Ni2MnSbO6 (space group P1)
functional: r2SCAN+U
elastic constant C45: -4.2 GPa
elastic constant C46: -6.2 GPa
elastic constant C56: -0.5 GPa

CuCrO4 (space group C2/c)
functional: DFT (r2SCAN)
elastic constant C44: 3.0 GPa
elastic constant C55: 54.4 GPa
elastic constant C66: 12.8 GPa
elastic constant C15: -4.6 GPa
elastic constant C25: 5.6 GPa
elastic constant C35: -15.9 GPa

Sr2Sb2O2Se3 (space group C2/m)
functional: DFT (r2SCAN)
elastic constant C46: -1.6 GPa

triclinic SnGa6Ag (space group P-1, no. 2)
functional: DFT (r2SCAN)
elastic constant C24: 1.7 GPa
elastic constant C25: 3.4 GPa
elastic constant C26: 5.6 GPa
elastic constant C34: 5.8 GPa
elastic constant C35: 5.3 GPa
elastic constant C36: -2.7 GPa

monoclinic Sn2Ir2La (space group P21/m, no. 11)
functional: DFT (r2SCAN)
elastic constant C44: 35.8 GPa
elastic constant C55: 26.6 GPa
elastic constant C66: 22.9 GPa
elastic constant C15: 13.2 GPa
elastic constant C25: 3.5 GPa
elastic constant C35: 10.1 GPa

chondrodite Mg5Si2O8F2
functional: DFT (r2SCAN)
elastic constant C44: 76.0 GPa
elastic constant C55: 74.9 GPa
elastic constant C66: 80.2 GPa
elastic constant C15: 5.3 GPa
elastic constant C25: 2.4 GPa
elastic constant C35: -1.5 GPa

orthorhombic HfCa2Se4 (space group Pbam, no. 55)
functional: r2SCAN+rVV10
elastic constant C44: 35.2 GPa
elastic constant C55: 32.1 GPa
elastic constant C66: 30.4 GPa

monoclinic CaBaGeO4 (space group P21/m, no. 11)
functional: DFT (r2SCAN)
elastic constant C11: 128 GPa
elastic constant C12: 26.4 GPa
elastic constant C13: 55.6 GPa
elastic constant C22: 90.0 GPa
elastic constant C23: 33.9 GPa
elastic constant C33: 161 GPa

monoclinic GaAu3Ba3 (space group C2/m, no. 12)
functional: DFT (r2SCAN)
elastic constant C44: 13.8 GPa
elastic constant C55: 12.6 GPa
elastic constant C66: 11.5 GPa
elastic constant C15: -4.4 GPa
elastic constant C25: 2.3 GPa
elastic constant C35: -7.6 GPa

Sr2PdZnGa2 (space group Ibam)
functional: DFT (r2SCAN)
elastic constant C11: 67.4 GPa
elastic constant C12: 31.4 GPa
elastic constant C13: 25.8 GPa
elastic constant C22: 53.5 GPa
elastic constant C23: 29.9 GPa
elastic constant C33: 72.8 GPa

MgNiAl3 (space group P21/m)
functional: DFT (r2SCAN)
elastic constant C44: 72.5 GPa
elastic constant C55: 50.4 GPa
elastic constant C66: 55.1 GPa
elastic constant C15: -0.8 GPa
elastic constant C25: -9.6 GPa
elastic constant C35: 16.1 GPa

HfTiO4 (space group Cmmm)
functional: DFT (r2SCAN)
elastic constant C44: 91.2 GPa
elastic constant C55: 145 GPa
elastic constant C66: 47.0 GPa